Simulation summary

With LDA, we obtain for AgInAl3 (I4mm) (remark: doubtful) a DOS within ~0.4 eV of E$_{F}$ of 0.275 states/eV per atom. With r2SCAN, we obtain for Cr$_{2}$Ta (Fd$\bar{3}$m) a bulk modulus B of 264 GPa. Calculations on InTiZr (P6$_{3}$/mmc) with WC yield a calculated band gap of 0.0 eV. Calculations on RbLiSnCl6 (P312) (at 3 GPa) with r2SCAN+D3(BJ) yield a calculated band gap of 3.5 eV.